Calculations on the reaction P-O + H2 → P-H + H-O of one molecule with one P-O bond in phosphosilicate glass with one P to eight Si (modelled as Si32P4O74) (at one 1.59 Å bond picked as typical, with the attacked P bonded to 4 O, and the leaving O to 2 P at an angle of 133° to the bond, with the molecule beside it, before it reacts) with r2SCAN+rVV10 (remark: the glass is a bond-switching model) yield a partial charge of the attacked phosphorus from Bader analysis of 3.79 e, a net Bader charge on the departing O of -1.57 e, a QTAIM charge of the molecule's attacking H atom of 0.06 e and an atoms-in-molecules (AIM) net charge of the transferred hydrogen of -0.06 e.
Calculations on the reaction P=O + H2O → P(OH)-OH of one molecule with one P=O bond in amorphous Si28B6P4O75 (BPSG, 3 B : 2 P : 14 Si) (at one 1.46 Å bond picked for a low transition state, with the attacked P bonded to 4 O, and the double bond's O to 1 P, in the product) with r2SCAN+rVV10 (remark: the glass is a bond-switching model; other bonds change too) yield a partial charge of the attacked phosphorus from Bader analysis of 3.74 e, a net Bader charge on the double-bond oxygen of -1.44 e, an AIM charge on the oxygen atom from the reactant molecule of -1.44 e and an atoms-in-molecules (AIM) net charge of the transferred hydrogen of 0.69 e.